cubic Cs2TlBiBr6 (cesium thallium bismuth bromide) [#225] (biaxially strained by -1.5% in the (001) plane) was studied in DFT (PBE), where its mass density equals 4.462 g/cm3, its mean nearest-neighbour (NN) spacing equals 3.158 Å, its distance from bismuth to the closest atom in its first coordination shell equals 2.856 Å, its maximum distance from Bi to its first-shell neighbors equals 2.883 Å and its out-of-plane strain ε⊥ for the (001) orientation equals 0.436 %. hexagonal SnGe (tin germanide) [#186] (biaxially strained by +2.4% in the (11-20) plane, cell otherwise fixed) was studied in DFT (PBE), where its mean nearest-neighbour (NN) spacing equals 2.723 Å, its distance from germanium to the closest atom in its first coordination shell equals 2.723 Å and its maximum distance from Ge to its first-shell neighbors equals 2.754 Å. trigonal Ga2CS [#156] (biaxially strained by +3.6% in the (10-10) plane, cell otherwise fixed) was studied in DFT-LDA, where its calculated E_gap equals 1.04 eV. Co4B3 [C2/c] was studied in PET-OMat-S (machine-learned potential) (remark: without LO-TO splitting), where its maximum zone-center phonon frequency (no LO-TO splitting) equals 720 cm-1. Within DFT (PBEsol), InGaNAs [P3m1] is found to have a formation energy per atom of -0.11 eV/atom. HfTa2Nb2N5 [I4mm] (-1.6% biaxial strain in the (001) plane) was studied in revTPSS (remark: doubtful), where its electronic DOS in a window of about ±0.2 eV centered on the Fermi energy equals 0.323 states/eV per atom. Within DFT (PBE), cubic Ni-Sn compound Ni3Sn [#225] is found to have an electronic DOS in a window of about ±0.2 eV centered on the Fermi energy of 0.755 states/eV per atom and an average band velocity magnitude at EF of 4.385 10⁵ m/s. Within DFT (PBE), a freestanding sheet of BN (under an in-plane biaxial strain of +1.5%) is found to have a calculated E_gap of 4.55 eV.